First-principles data

| Compound | Symmetry | Case | Method | Remark | A_iso(¹⁷⁷Hf) [MHz] | ¹⁷⁷Hf dipolar HFC A_dip (A∥ = A_iso + 2A_dip) [MHz] |
|---|---|---|---|---|---|---|
| polar orthorhombic HfO2 | No. 29 | Zr–vacancy defect pair (Zr_Hf–V_O), charge +1, spin 1/2, on the O site with 3 Hf at a mean 2.10 Å, about C1 symmetry, nucleus: Hf with 6 O at 2.01 to 2.22 Å, 3.92 Å from the atom with the most spin | DD-PBE0 on HSE06 geometries | the electron may be partly the host's own; the isotropic part lacks core polarization | 50.0 | 7.20 |